{"formula": "atomic H adsorbed on Al/Rh-terminated RhAl(110) precovered with 5.9 Al(CH3) per nm²", "case": "1.01 nm² cell", "xc": "rev-vdW-DF2", "shortest bond from adsorbate H to surface Rh [Å]": 1.83}